At the r²SCAN with HSE06 band edges level, a Sc3Si5/Si(100) stack, with interfacial Ba (remark: this method failed its lab check) shows an n-type Schottky barrier of 0.05 eV and a p-type Schottky barrier of 1.07 eV.

According to r²SCAN+rVV10 with HSE06 band edges, Pt(001) on BaO(001) (rock salt structure) has an n-type Schottky barrier of 1.43 eV.

According to r²SCAN+rVV10 with HSE06 band edges, Ag(001) on In2O3(110) (bixbyite structure) has an n-type Schottky barrier of 0.18 eV. In experiments on Ag on In2O3, the Schottky barrier for electrons is 0.22 eV (single crystal, melt-grown, cleaved in ultrahigh vacuum).

At the r²SCAN with HSE06 band edges level, an Er5Ga3/ZnO(000-1) stack (remark: this method failed its lab check; 4f levels left out) shows an n-type Schottky barrier of -0.76 eV and a p-type Schottky barrier of 3.26 eV.

According to r²SCAN+rVV10 with HSE06 band edges, the Co(0001)–BaSO4(001) (baryte type) interface has an n-type Schottky barrier of 4.00 eV.

At the r²SCAN+rVV10 with HSE06 band edges level, RbNdSe2(10-11) [R-3m] with a ThNi2(10-10) [P6/mmm] overlayer (remark: this method failed a lab check: a barrier's change between two metals on one substrate; 4f levels left out) shows an n-type Schottky barrier of 0.52 eV and a p-type Schottky barrier of 1.99 eV.

At the r²SCAN+rVV10 with HSE06 band edges level, BP(110) [F-43m] with a Pd16S7(110) [I-43m] overlayer (remark: this method failed a lab check: a barrier's change between two metals on one substrate) shows an n-type Schottky barrier of 1.38 eV and a p-type Schottky barrier of 0.57 eV.

According to r²SCAN+rVV10 with HSE06 band edges, ZnGa2O4(110) [Fd-3m] with an Al(100) [Fm-3m] overlayer (remark: this method failed a lab check: a barrier's change between two metals on one substrate) has an n-type Schottky barrier of 0.08 eV and a p-type Schottky barrier of 4.34 eV.

According to HSE06, Se substituting for Ge or Si at the NiSi0.5Ge0.5(010)/Si0.5Ge0.5(001) interface (at a coverage of 1.62 × 10¹⁴ atoms cm⁻²) (remark: a nearly equal site gives another shift; an idealized interface; the same calculation in r2SCAN failed its lab check) has an electron Schottky barrier height of 0.68 eV and a valence-band Schottky barrier of 0.24 eV.

According to r²SCAN+rVV10 with HSE06 band edges, Pb(111)/monolayer WSSe (S side down) (remark: this method failed a lab check: a barrier's change between two contacts, against spectra) has an n-type Schottky barrier of 0.324 eV and a p-type Schottky barrier of 1.606 eV.

At the r²SCAN+rVV10 with HSE06 band edges level, SrBi2O4(100) [C2/m] with a MgB2(10-11) [P6/mmm] overlayer (remark: this method failed a lab check: a barrier's change between two metals on one substrate) shows an n-type Schottky barrier of 0.33 eV and a p-type Schottky barrier of 3.20 eV.

According to r²SCAN with HSE06 band edges, a Ti5Ge3/CdSe(0001) stack (remark: this method failed a lab check: a barrier's change between two contacts on one III–V crystal; this method failed a lab check: a barrier's change between two nitrides or other such compounds on Si or Ge) has an n-type Schottky barrier of -0.69 eV and a p-type Schottky barrier of 2.11 eV.